{"compound": "RbZn4As3", "space_group": "P4/mmm", "system": "neutral H interstitial, 32-atom cell, from the pure elements", "method": "MACE-MPA-0 (machine-learned potential)", "formation energy [eV]": 0.7}